Simulation summary

[harmonic transition-state theory on rev-vdW-DF2] reaction Ru(Me-amd)* → Ru* + Me-amd* on Ru(10-15), Me-amd: N,N'-dimethylacetamidinate (remark: this method missed its lab check on barriers; no saddle was found on the path): log10 of the forward rate constant in s⁻¹ (200 °C) = 11.0, log10 of the forward rate constant in s⁻¹ (300 °C) = 11.6, log10 of the forward rate constant in s⁻¹ (400 °C) = 12.0, log10 of the backward rate constant in s⁻¹ (300 °C, per site at unit coverages) = 9.9